PBEsol run on ThCr2Si2-type SrCo2Si2 finished: formation enthalpy = -0.6 eV/atom
r2SCAN run on monoclinic Si41C39 (Cm) finished: formation enthalpy = -0.2 eV/atom
r2SCAN run on FeB3 (P-1), no spin finished: formation enthalpy = -0.1 eV/atom
r2SCAN run on In4GeS3 (I4/mmm) finished: formation enthalpy = -0.4 eV/atom
rev-vdW-DF2 run on rhombohedral Tl2SrTe2 (R-3m) finished: formation enthalpy = -0.9 eV/atom
r2SCAN run on hexagonal HfTa2B2C2 (P63/mmc) finished: formation enthalpy = -0.9 eV/atom
r2SCAN+rVV10 run on monoclinic GdBi10CrGe12Te36 (C2) finished: formation enthalpy = -0.2 eV/atom
r2SCAN run on orthorhombic LiMg2AlO4 (Pmc21) finished: formation enthalpy = -2.9 eV/atom
r2SCAN run on SeO2 (Pmc21) finished: formation enthalpy = -0.7 eV/atom [measured: SeO2 (P42/mbc): formation enthalpy -0.795 eV/atom (298 K)]
r2SCAN+rVV10 run on Pt21As8 (Fm-3m) finished: formation enthalpy = 0.0 eV/atom
r2SCAN+rVV10 run on orthorhombic MgZn8P2Se6 (Imm2) finished: formation enthalpy = -0.7 eV/atom
r2SCAN+rVV10 run on PbCd2S3 (Pmn21) finished: formation enthalpy = -0.7 eV/atom